Relaxed structures from a DFT study of As on Si's site near the interface of SiO2 on Si0.75Ge0.25(001) strained to Si

They can include metastable forms and reference structures, such as a clean host or a free molecule. Learned potentials proposed many of the starting structures, and made any amorphous part.

A periodic cell (AsGe20H6O69Si112, charge +1), relaxed in r2SCAN:
208
Lattice="10.8886 0 0 0 10.8886 0 0.5327 0.1803 30.2467" pbc="T T T"
O 2.835 8.198 0.156
O 8.349 2.706 0.256
Si 4.424 4.111 0.618
Si 1.678 7.102 0.585
Si 3.96 9.32 0.614
Si 1.295 1.274 0.69
Si 7.272 1.558 0.748
Si 7.472 7.369 0.749
Si 9.162 9.094 0.736
Si 9.464 3.776 0.839
Si 2.838 5.414 1.84
Si 5.606 8.201 1.935
Si 2.847 0.042 1.958
Si 5.703 2.767 2.043
Si 8.339 5.522 1.968
Si 0.117 8.204 1.964
Si 8.317 10.845 2.09
Si 0.077 2.605 2.175
Si 4.225 6.779 3.246
Si 4.235 1.405 3.31
Si 1.525 4.074 3.308
Si 1.494 9.558 3.33
Si 7.016 4.149 3.386
Si 9.722 6.808 3.368
Si 6.875 9.55 3.398
Si 9.636 1.278 3.507
Si 2.897 8.177 4.65
Si 2.901 2.763 4.705
Ge 5.559 5.452 4.74
Si 8.324 8.19 4.709
Si 8.333 2.758 4.774
Ge 0.166 5.414 4.754
Ge 0.153 10.824 4.836
Ge 5.531 10.915 4.779
Ge 1.543 1.403 6.141
Si 4.213 4.087 6.146
Ge 1.557 6.841 6.119
Ge 6.966 6.847 6.138
Si 4.178 9.509 6.13
Ge 6.949 1.414 6.164
Si 9.685 4.066 6.166
Si 9.635 9.486 6.182
Si 5.575 2.763 7.547
Si 8.331 5.435 7.52
Si 2.896 5.456 7.535
Si 0.147 8.163 7.529
Si 5.569 8.204 7.523
Si 2.872 10.883 7.529
Si 8.318 10.895 7.54
Si 0.15 2.735 7.552
Si 4.202 1.402 8.868
Si 9.654 1.39 8.906
Si 1.53 4.089 8.882
Si 6.966 4.099 8.893
Si 4.223 6.849 8.9
Si 9.665 6.814 8.871
Si 1.5 9.533 8.883
Si 6.935 9.553 8.885
Si 8.31 8.177 10.218
Si 2.9 2.762 10.267
Si 8.321 2.762 10.296
Ge 11.034 5.432 10.266
Ge 5.592 5.454 10.287
Si 2.879 8.221 10.273
Ge 5.553 10.927 10.266
Ge 11.011 10.878 10.286
Si 9.613 9.493 11.633
Ge 1.539 1.399 11.662
Ge 6.904 1.442 11.704
Si 4.23 4.097 11.691
Si 9.656 4.119 11.685
Ge 1.54 6.821 11.669
Ge 6.979 6.857 11.693
Si 4.193 9.59 11.679
Si 11.066 2.778 13.019
Si 10.961 8.131 12.996
Si 5.569 8.25 13.018
Si 8.239 10.828 12.986
Si 2.943 5.473 13.078
Si 8.345 5.472 13.102
Si 2.884 10.938 13.107
Si 5.549 2.812 13.159
Si 9.557 1.414 14.178
Si 1.44 9.477 14.285
Si 1.557 4.12 14.395
Si 4.261 6.939 14.424
Si 6.898 9.533 14.45
Si 4.19 1.447 14.548
Si 6.959 4.196 14.5
Si 9.668 6.844 14.495
Si 10.913 10.886 15.432
Si 8.332 2.697 15.688
Ge 11.072 5.433 15.817
Si 2.765 8.202 15.753
Si 8.321 8.245 15.84
Si 3.035 3.024 15.914
Ge 5.825 5.818 15.886
Ge 5.555 10.909 15.885
O 1.074 0.932 16.266
Si 10.057 3.623 16.949
Si 9.488 9.928 17.021
Si 7.234 1.189 17.116
Si 4.204 4.667 17.108
Si 4.01 9.581 17.139
Si 1.747 6.605 17.171
Si 0.821 2.047 17.429
O 2.33 2.675 17.404
O 3.009 5.656 17.626
Ge 7.13 7.136 17.65
O 8.353 10.975 17.59
H 3.128 10.506 17.905
O 10.576 9.457 18.078
H 9.587 3.944 18.301
O 6.651 1.964 18.418
O 4.952 4.003 18.378
O 1.046 7.127 18.53
Si 5.427 8.524 18.66
O 0.343 1.321 18.775
Si 6.207 3.338 19.147
As 10.359 7.664 19.136
O 7.479 4.33 19.217
Si 8.132 5.783 19.529
O 9.744 5.87 19.477
O 5.944 9.849 19.492
O 4.809 7.488 19.775
Si 10.881 1.261 20.351
O 5.715 3.032 20.629
O 9.28 1.167 20.668
O 11.086 8.117 20.693
O 0.563 2.626 20.964
O 7.711 6.251 21.027
Si 5.621 10.383 21
O 0.668 10.802 20.958
O 4.571 0.716 21.073
O 3.153 2.888 21.319
Si 4.572 7.621 21.386
Si 4.613 2.271 21.527
O 1.562 4.967 21.637
Si 10.919 9.453 21.599
O 7.004 10.921 21.609
O 3.037 7.247 21.7
Si 8.574 0.258 21.825
Si 1.69 3.351 21.85
O 4.964 9.139 21.808
O 9.324 9.71 21.816
O 5.49 6.608 22.233
Si 6.982 6.044 22.46
Si 2.307 6.075 22.543
O 6.956 4.478 22.887
O 5.152 2.469 23.043
O 0.751 9.205 23.019
O 8.759 0.968 23.261
O 3.441 5.238 23.349
O 1.403 2.88 23.365
O 7.66 6.909 23.647
O 1.334 6.722 23.65
Si 6.165 3.44 23.857
H 1.887 3.285 24.092
Si 0.636 8.079 24.17
O 9.988 7.744 24.456
Si 8.107 1.182 24.717
O 7.176 2.506 24.699
O 5.311 4.33 24.908
Si 3.904 5.113 24.878
Si 8.578 7.187 24.947
O 7.236 10.751 25.128
O 1.315 8.614 25.521
O 2.729 4.216 25.556
O 4.053 6.569 25.551
O 9.33 1.433 25.748
O 8.76 5.783 25.751
O 7.955 8.316 25.941
O 5.443 8.83 25.948
H 2.814 10.591 26.049
Si 6.901 9.53 26.146
O 0.759 2.688 26.416
Si 4.542 7.663 26.639
Si 2.135 9.435 26.643
Si 10.153 2.228 26.877
Si 2.038 3.565 26.857
O 9.353 3.596 27.248
Si 8.98 5.178 27.231
O 3.243 8.402 27.269
O 3.13 2.615 27.575
O 6.945 10.182 27.642
O 5.3 4.161 27.656
O 1.652 4.779 27.844
O 5.396 6.845 27.763
O 1.112 9.969 27.787
O 10.191 6.022 27.939
O 5.395 1.456 27.968
O 10.341 1.184 28.114
O 7.611 5.377 28.064
Si 4.582 2.825 28.242
Si 6.027 5.46 28.321
Si 6.177 0.237 28.702
Si 0.595 5.539 28.789
Si 11.03 10.768 28.794
O 9.927 9.737 29.409
O 1.39 6.753 29.509
O 5.124 10.205 29.529
H 7.723 7.315 29.562
O 7.244 0.933 29.697
O 4.431 3.117 29.837
H 2.35 2.397 29.946
O 10.945 4.474 29.873
O 5.774 5.378 29.934
O 0.953 0.339 30.118

A periodic cell (AsGe20H6O69Si112, net moment 1 μB), relaxed in r2SCAN:
208
Lattice="10.8886 0 0 0 10.8886 0 0.5327 0.1803 30.2467" pbc="T T T"
O 2.826 8.208 0.151
O 8.336 2.719 0.251
Si 4.415 4.119 0.631
Si 1.669 7.113 0.594
Si 3.949 9.329 0.622
Si 1.287 1.291 0.7
Si 9.157 9.107 0.749
Si 7.261 1.57 0.758
Si 9.448 3.787 0.847
Si 7.463 7.386 0.759
Si 2.825 5.424 1.84
Si 5.593 8.216 1.938
Si 2.837 0.054 1.959
Si 5.695 2.778 2.049
Si 8.329 5.536 1.97
Si 0.111 8.213 1.968
Si 8.306 10.859 2.091
Si 0.059 2.616 2.178
Si 4.225 1.417 3.317
Si 1.513 4.085 3.312
Si 4.215 6.788 3.253
Si 1.484 9.57 3.337
Si 7.008 4.162 3.395
Si 9.712 6.819 3.374
Si 6.864 9.564 3.403
Si 9.624 1.289 3.517
Si 2.885 8.19 4.646
Si 2.89 2.777 4.703
Ge 5.546 5.463 4.739
Si 8.312 8.204 4.707
Ge 5.521 0.038 4.78
Si 8.324 2.772 4.775
Ge 0.154 5.426 4.755
Ge 0.141 10.838 4.836
Ge 1.534 1.416 6.145
Ge 1.548 6.854 6.121
Ge 6.958 6.857 6.14
Si 4.168 9.519 6.133
Ge 6.94 1.428 6.167
Si 4.202 4.098 6.151
Si 9.675 4.077 6.172
Si 9.624 9.499 6.184
Si 0.141 2.747 7.549
Si 5.561 2.778 7.543
Si 8.319 5.449 7.516
Si 2.883 5.471 7.532
Si 0.133 8.179 7.523
Si 5.559 8.215 7.52
Si 2.861 10.896 7.524
Si 8.307 10.91 7.536
Si 4.197 1.406 8.867
Si 9.65 1.396 8.907
Si 1.524 4.097 8.883
Si 6.961 4.104 8.894
Si 9.662 6.823 8.869
Si 4.219 6.854 8.902
Si 1.496 9.539 8.881
Si 6.93 9.56 8.884
Si 8.304 8.188 10.212
Si 2.893 2.77 10.26
Si 8.315 2.771 10.288
Ge 11.025 5.446 10.255
Ge 5.585 5.461 10.283
Si 2.874 8.23 10.27
Ge 5.544 10.936 10.261
Ge 11.006 10.884 10.281
Si 9.614 9.495 11.632
Ge 1.539 1.401 11.661
Ge 6.906 1.437 11.701
Si 4.229 4.096 11.688
Si 9.66 4.125 11.678
Ge 1.54 6.823 11.667
Ge 6.978 6.862 11.69
Si 4.194 9.593 11.68
Si 11.059 2.791 13
Si 10.96 8.135 12.994
Si 5.571 8.258 13.016
Si 8.242 10.833 12.981
Si 2.943 5.475 13.072
Si 8.342 5.478 13.091
Si 2.878 10.94 13.107
Si 5.546 2.81 13.152
Si 9.583 1.403 14.172
Si 1.445 9.471 14.291
Si 1.564 4.11 14.387
Si 4.27 6.934 14.418
Si 6.914 9.53 14.45
Si 4.194 1.441 14.546
Si 6.965 4.189 14.489
Si 9.669 6.842 14.492
Si 10.918 10.883 15.435
Si 8.337 2.69 15.669
Si 2.773 8.195 15.747
Ge 11.08 5.431 15.805
Si 3.036 3.019 15.909
Ge 5.826 5.804 15.88
Si 8.334 8.243 15.854
Ge 5.565 10.906 15.879
O 1.081 0.92 16.282
Si 10.055 3.622 16.932
Si 9.505 9.925 17.027
Si 7.245 1.186 17.105
Si 4.208 4.656 17.092
Si 4.021 9.573 17.132
Si 1.757 6.596 17.16
Si 0.818 2.051 17.423
O 2.325 2.681 17.403
O 3.015 5.647 17.624
Ge 7.13 7.117 17.638
O 8.365 10.977 17.586
H 3.145 10.498 17.906
O 10.564 9.47 18.126
H 9.583 3.947 18.283
O 6.657 1.956 18.412
O 4.953 3.994 18.371
O 1.054 7.122 18.523
Si 5.433 8.508 18.649
O 0.342 1.341 18.782
Si 6.206 3.328 19.137
As 10.355 7.651 19.108
O 7.476 4.317 19.232
Si 8.13 5.775 19.524
O 9.741 5.85 19.496
O 5.949 9.831 19.495
O 4.801 7.481 19.772
Si 10.868 1.258 20.349
O 5.703 3.018 20.619
O 9.265 1.16 20.664
O 11.066 8.107 20.677
O 0.652 10.794 20.949
O 0.542 2.611 20.995
O 7.696 6.253 21.022
Si 5.613 10.37 20.995
O 4.561 0.703 21.066
O 3.14 2.873 21.314
Si 4.561 7.613 21.378
Si 4.603 2.26 21.516
O 1.552 4.954 21.645
Si 10.903 9.441 21.58
O 6.99 10.915 21.617
O 3.025 7.238 21.696
Si 8.562 0.249 21.82
O 4.95 9.131 21.807
O 9.309 9.701 21.81
Si 1.682 3.338 21.859
O 5.476 6.603 22.234
Si 6.97 6.042 22.452
Si 2.297 6.068 22.543
O 6.943 4.475 22.88
O 5.139 2.463 23.033
O 0.737 9.195 23.003
O 8.755 0.959 23.257
O 1.415 2.873 23.381
O 3.432 5.235 23.351
O 1.325 6.719 23.65
O 7.643 6.903 23.647
Si 6.152 3.434 23.847
H 1.895 3.291 24.103
Si 0.622 8.078 24.159
O 9.974 7.742 24.444
Si 8.104 1.181 24.712
O 7.167 2.501 24.686
O 5.3 4.319 24.904
Si 3.9 5.113 24.879
Si 8.565 7.187 24.944
O 7.235 10.752 25.131
O 4.061 6.572 25.544
O 1.297 8.62 25.51
O 2.72 4.229 25.564
O 9.327 1.446 25.738
O 8.753 5.785 25.75
O 7.946 8.317 25.939
O 5.436 8.838 25.954
H 2.802 10.588 26.041
Si 6.896 9.535 26.154
O 0.752 2.7 26.423
Si 4.535 7.666 26.639
Si 2.119 9.436 26.636
Si 10.145 2.235 26.878
Si 2.032 3.575 26.868
O 9.34 3.601 27.246
Si 8.973 5.184 27.234
O 3.226 8.399 27.255
O 3.126 2.623 27.577
O 6.94 10.191 27.645
O 5.295 4.168 27.655
O 5.385 6.849 27.765
O 1.097 9.972 27.776
O 1.646 4.788 27.853
O 10.187 6.027 27.933
O 5.388 1.462 27.966
O 10.328 1.184 28.105
O 7.603 5.388 28.06
Si 4.579 2.832 28.248
Si 6.019 5.466 28.328
Si 6.169 0.245 28.711
Si 0.586 5.549 28.799
Si 11.024 10.774 28.796
O 9.925 9.747 29.416
O 1.378 6.766 29.512
O 5.115 10.211 29.529
H 7.717 7.334 29.57
O 7.235 0.946 29.699
O 4.43 3.126 29.839
O 10.928 4.483 29.874
O 5.767 5.383 29.937
H 2.342 2.425 29.966
O 0.962 0.359 30.1

A periodic cell (AsGe20H6O69Si112, charge -1), relaxed in r2SCAN:
208
Lattice="10.8886 0 0 0 10.8886 0 0.5327 0.1803 30.2467" pbc="T T T"
O 2.826 8.206 0.147
O 8.334 2.718 0.248
Si 4.416 4.119 0.629
Si 1.669 7.112 0.594
Si 3.949 9.329 0.621
Si 1.287 1.29 0.696
Si 7.26 1.568 0.757
Si 9.445 3.786 0.849
Si 7.465 7.387 0.76
Si 9.159 9.107 0.75
Si 2.826 5.423 1.839
Si 5.593 8.216 1.938
Si 2.837 0.054 1.957
Si 5.695 2.777 2.048
Si 8.329 5.536 1.973
Si 0.112 8.212 1.969
Si 8.306 10.859 2.091
Si 0.057 2.614 2.175
Si 4.224 1.416 3.318
Si 1.512 4.083 3.312
Si 4.216 6.788 3.253
Si 1.485 9.571 3.338
Si 7.007 4.162 3.396
Si 9.713 6.818 3.377
Si 6.865 9.564 3.405
Si 9.624 1.289 3.518
Si 2.887 8.19 4.647
Si 2.89 2.777 4.705
Ge 5.547 5.465 4.74
Si 8.313 8.204 4.71
Ge 5.522 0.039 4.783
Si 8.325 2.772 4.776
Ge 0.156 5.426 4.758
Ge 0.142 10.84 4.836
Ge 1.535 1.416 6.149
Ge 1.552 6.856 6.124
Ge 6.96 6.857 6.143
Si 4.17 9.518 6.136
Ge 6.943 1.43 6.171
Si 4.203 4.098 6.152
Si 9.676 4.077 6.175
Si 9.628 9.502 6.186
Si 5.564 2.78 7.545
Si 8.321 5.45 7.52
Si 2.887 5.472 7.536
Si 0.137 8.184 7.525
Si 5.562 8.215 7.526
Si 2.864 10.896 7.528
Si 8.31 10.911 7.541
Si 0.142 2.749 7.555
Si 4.203 1.405 8.869
Si 9.653 1.397 8.916
Si 1.526 4.1 8.887
Si 6.964 4.104 8.9
Si 9.668 6.827 8.868
Si 4.224 6.853 8.91
Si 1.503 9.539 8.89
Si 6.935 9.561 8.889
Si 8.311 8.189 10.216
Si 2.897 2.77 10.261
Si 8.317 2.773 10.298
Ge 5.592 5.462 10.293
Ge 11.027 5.455 10.257
Si 2.883 8.23 10.283
Ge 5.549 10.938 10.266
Ge 11.012 10.885 10.29
Si 9.619 9.493 11.642
Ge 1.547 1.406 11.668
Ge 6.913 1.431 11.713
Si 4.231 4.091 11.693
Si 9.665 4.135 11.68
Ge 1.542 6.826 11.68
Ge 6.991 6.862 11.699
Si 4.211 9.592 11.695
Si 11.057 2.801 12.996
Si 10.961 8.135 13.013
Si 5.602 8.264 13.034
Si 8.253 10.833 12.995
Si 2.947 5.473 13.076
Si 8.35 5.482 13.109
Si 2.882 10.937 13.114
Si 5.55 2.806 13.159
Si 9.616 1.393 14.174
Si 1.443 9.486 14.302
Si 1.565 4.105 14.389
Si 4.295 6.923 14.41
Si 6.964 4.186 14.497
Si 9.667 6.852 14.523
Si 6.963 9.514 14.485
Si 4.198 1.433 14.554
Si 10.917 10.887 15.475
Si 8.342 2.678 15.659
Si 2.795 8.19 15.716
Ge 11.088 5.433 15.814
Si 3.034 3.013 15.908
Ge 5.819 5.789 15.896
Si 8.381 8.251 15.945
Ge 5.582 10.896 15.879
O 1.113 0.931 16.288
Si 10.047 3.621 16.925
Si 7.257 1.177 17.11
Si 4.202 4.639 17.066
Si 1.785 6.61 17.143
Si 4.039 9.552 17.124
Si 9.562 9.948 17.076
Si 0.819 2.064 17.416
O 2.32 2.701 17.407
O 3.024 5.645 17.616
Ge 7.132 7.069 17.623
O 8.38 10.986 17.606
H 3.155 10.475 17.891
H 9.576 3.939 18.276
O 10.548 9.551 18.289
O 6.638 1.933 18.412
O 4.928 3.965 18.354
O 1.115 7.234 18.476
Si 5.449 8.472 18.636
O 0.344 1.377 18.789
As 10.371 7.739 19.008
Si 6.181 3.312 19.125
O 7.446 4.291 19.235
Si 8.168 5.726 19.517
O 9.748 5.757 19.501
O 5.953 9.804 19.492
O 4.799 7.469 19.776
Si 10.848 1.281 20.344
O 5.665 3.005 20.608
O 11.047 8.152 20.62
O 9.242 1.174 20.651
O 0.5 2.634 21.012
O 7.673 6.239 21.002
Si 5.607 10.358 20.979
O 0.637 10.834 20.971
O 4.542 0.682 21.059
O 3.107 2.841 21.336
Si 4.566 7.608 21.376
Si 4.579 2.239 21.507
Si 10.887 9.456 21.547
O 1.557 4.96 21.631
O 6.973 10.928 21.611
O 3.026 7.248 21.705
Si 8.547 0.258 21.802
O 4.959 9.124 21.812
O 9.294 9.713 21.804
Si 1.655 3.346 21.86
O 5.47 6.599 22.25
Si 6.968 6.03 22.429
Si 2.291 6.073 22.532
O 6.932 4.464 22.875
O 5.125 2.447 23.026
O 0.717 9.189 22.974
O 8.741 0.966 23.246
O 3.418 5.233 23.35
O 1.377 2.911 23.392
O 1.313 6.716 23.643
O 7.653 6.885 23.632
Si 6.138 3.424 23.832
H 1.88 3.324 24.1
Si 0.616 8.083 24.135
O 9.974 7.749 24.461
Si 8.095 1.183 24.7
O 7.149 2.495 24.685
O 5.288 4.307 24.896
Si 3.895 5.112 24.87
Si 8.561 7.18 24.93
O 7.234 10.749 25.129
O 4.064 6.568 25.539
O 1.309 8.639 25.477
O 2.716 4.235 25.569
O 9.319 1.452 25.728
O 8.753 5.782 25.746
O 7.928 8.305 25.928
O 5.425 8.844 25.958
Si 6.891 9.532 26.147
H 2.811 10.594 26.055
O 0.75 2.697 26.426
Si 4.528 7.664 26.635
Si 2.115 9.435 26.623
Si 10.139 2.234 26.87
Si 2.03 3.574 26.867
O 9.338 3.6 27.245
Si 8.972 5.184 27.229
O 3.214 8.39 27.248
O 3.126 2.622 27.574
O 6.939 10.187 27.641
O 5.297 4.166 27.652
O 5.38 6.849 27.763
O 1.083 9.964 27.76
O 1.644 4.784 27.858
O 10.186 6.026 27.931
O 5.388 1.459 27.963
O 10.319 1.178 28.095
O 7.601 5.39 28.056
Si 4.58 2.83 28.244
Si 6.018 5.467 28.324
Si 6.17 0.242 28.707
Si 0.583 5.547 28.8
Si 11.021 10.771 28.786
O 9.926 9.747 29.415
O 1.375 6.764 29.512
O 5.114 10.209 29.524
H 7.719 7.336 29.57
O 7.234 0.944 29.695
O 4.433 3.125 29.834
O 10.922 4.482 29.873
O 5.766 5.383 29.932
H 2.345 2.43 29.968
O 0.972 0.362 30.08

A periodic cell (AsGe20H6O69Si112, net moment 1 μB), relaxed in r2SCAN:
208
Lattice="10.8886 0 0 0 10.8886 0 0.5327 0.1803 30.2467" pbc="T T T"
O 2.837 8.216 0.128
O 8.345 2.718 0.223
Si 4.464 4.096 0.612
Si 1.686 7.109 0.562
Si 3.972 9.33 0.593
Si 1.314 1.317 0.707
Si 7.287 1.554 0.737
Si 7.474 7.397 0.745
Si 9.176 9.113 0.74
Si 9.454 3.797 0.808
Si 2.85 5.421 1.804
Si 2.862 0.063 1.94
Si 8.335 5.542 1.95
Si 0.127 8.21 1.95
Si 5.6 8.224 1.928
Si 5.721 2.764 2.045
Si 8.324 10.863 2.089
Si 0.06 2.64 2.162
Si 4.213 6.798 3.237
Si 4.228 1.428 3.314
Si 1.514 4.108 3.293
Si 1.489 9.586 3.316
Si 7.012 4.176 3.385
Si 9.709 6.832 3.36
Si 6.862 9.581 3.394
Si 9.624 1.316 3.51
Si 2.878 8.204 4.634
Si 2.879 2.795 4.69
Ge 0.148 5.445 4.745
Ge 5.538 5.475 4.729
Si 8.303 8.22 4.696
Ge 5.515 0.051 4.779
Si 8.318 2.793 4.776
Ge 0.138 10.856 4.822
Ge 1.513 1.446 6.14
Si 4.178 4.121 6.142
Ge 1.528 6.883 6.114
Ge 6.938 6.883 6.133
Si 4.149 9.541 6.129
Ge 6.92 1.456 6.164
Si 9.658 4.111 6.175
Si 9.606 9.526 6.174
Si 8.28 0.047 7.532
Si 5.527 2.8 7.538
Si 2.854 5.497 7.527
Si 8.291 5.483 7.521
Si 5.535 8.24 7.52
Si 10.993 8.205 7.519
Si 2.833 10.922 7.52
Si 11.006 2.78 7.555
Si 4.156 1.435 8.871
Si 9.61 1.431 8.906
Si 1.489 4.142 8.895
Si 6.916 4.136 8.887
Si 4.182 6.884 8.899
Si 9.63 6.864 8.881
Si 1.458 9.572 8.879
Si 6.897 9.595 8.888
Si 8.273 8.239 10.229
Ge 5.495 0.075 10.27
Si 2.849 2.804 10.268
Si 8.259 2.805 10.283
Ge 5.535 5.489 10.283
Ge 10.976 5.485 10.28
Si 2.831 8.261 10.267
Ge 10.963 10.92 10.279
Ge 1.471 1.449 11.664
Ge 6.84 1.486 11.705
Si 4.17 4.137 11.704
Si 9.592 4.152 11.688
Ge 1.48 6.893 11.688
Ge 6.937 6.891 11.675
Si 4.137 9.621 11.692
Si 9.558 9.573 11.663
Si 10.948 2.794 13.019
Si 10.915 8.227 13.03
Si 5.531 8.272 13.003
Si 8.173 10.921 13.017
Si 2.809 0.1 13.103
Si 2.853 5.508 13.078
Si 8.278 5.516 13.102
Si 5.495 2.86 13.174
Si 9.504 1.448 14.293
Si 1.432 4.13 14.378
Si 4.238 6.928 14.392
Si 1.366 9.595 14.356
Si 6.865 9.557 14.433
Si 4.111 1.488 14.535
Si 6.921 4.228 14.533
Si 9.609 6.891 14.487
Si 2.76 8.24 15.645
Si 10.812 10.949 15.607
Si 8.301 2.817 15.824
Ge 10.997 5.479 15.815
Ge 5.499 10.938 15.82
Si 2.899 3.061 15.864
Ge 5.721 5.783 15.93
Si 8.298 8.292 15.856
O 0.813 1.219 16.346
Si 7.123 1.21 17.099
Si 4.044 4.655 17.063
Si 1.725 6.701 17.074
Si 3.979 9.599 17.076
Si 9.387 9.924 17.126
O 2.22 2.839 17.403
Ge 7.053 7.143 17.54
O 8.241 0.116 17.614
Si 0.741 2.218 17.622
O 2.914 5.719 17.606
Si 9.658 3.558 17.678
H 3.078 10.507 17.846
O 1.147 7.529 18.35
O 6.38 1.865 18.4
O 4.575 3.844 18.366
O 9.451 5.002 18.533
O 10.121 9.397 18.501
H 9.015 2.607 18.635
Si 5.404 8.552 18.581
O 0.572 1.267 18.926
O 7.029 4.323 19.041
Si 5.864 3.231 19.087
Si 8.044 5.559 19.179
As 10.564 7.842 19.269
O 5.917 9.857 19.456
O 4.767 7.514 19.682
Si 10.977 1.369 20.461
O 5.495 2.964 20.615
O 0.594 8.478 20.637
O 9.376 1.169 20.682
O 8.119 5.927 20.795
O 0.508 2.833 20.975
Si 5.726 10.314 21.004
O 4.622 0.581 21.249
O 0.82 0.181 21.293
Si 4.774 7.537 21.301
O 7.136 10.869 21.525
Si 4.575 2.152 21.648
O 3.058 2.664 21.596
O 1.767 5.022 21.588
Si 11.133 9.619 21.73
Si 8.683 0.233 21.814
O 3.268 7.249 21.787
O 5.258 8.995 21.823
O 9.507 9.72 21.848
Si 1.665 3.424 21.925
O 5.778 6.414 21.871
Si 7.258 5.861 22.204
Si 2.492 6.082 22.568
O 7.128 4.34 22.766
O 5.246 2.43 23.096
O 0.897 9.235 23.148
O 8.819 0.946 23.25
O 1.177 3.158 23.439
O 3.592 5.202 23.363
O 7.873 6.78 23.402
O 1.483 6.719 23.648
Si 6.305 3.419 23.827
H 1.767 3.376 24.167
Si 0.739 8.033 24.215
O 10.085 7.663 24.4
Si 8.195 1.16 24.716
O 7.297 2.504 24.712
Si 8.64 7.115 24.798
O 5.5 4.374 24.864
Si 4.051 5.081 24.896
O 7.292 10.748 25.117
O 2.887 4.17 25.576
O 4.139 6.545 25.559
O 1.337 8.497 25.626
O 9.442 1.38 25.721
O 8.765 5.741 25.666
O 7.956 8.266 25.733
O 5.479 8.824 25.946
H 2.836 10.506 26.029
Si 6.955 9.497 26.098
O 0.854 2.683 26.387
Si 4.613 7.64 26.655
Si 2.181 9.373 26.691
Si 10.246 2.213 26.842
Si 2.136 3.543 26.865
O 9.419 3.575 27.165
Si 9.036 5.155 27.152
O 3.313 8.361 27.302
O 3.201 2.572 27.587
O 5.367 4.129 27.633
O 7.022 10.124 27.61
O 1.722 4.755 27.843
O 10.269 6.004 27.814
O 5.486 6.818 27.756
O 1.181 9.949 27.828
O 5.476 1.42 27.93
O 7.688 5.347 28.021
O 10.428 1.187 28.089
Si 4.664 2.785 28.235
Si 6.106 5.423 28.309
Si 6.244 0.19 28.675
Si 0.629 5.535 28.745
Si 11.084 10.773 28.81
O 9.959 9.764 29.409
O 1.402 6.757 29.472
O 5.169 10.174 29.489
H 7.723 7.347 29.555
O 7.292 0.899 29.678
O 4.511 3.082 29.823
O 10.913 4.495 29.816
O 5.845 5.338 29.915
H 2.365 2.453 29.969
O 0.996 0.369 30.122
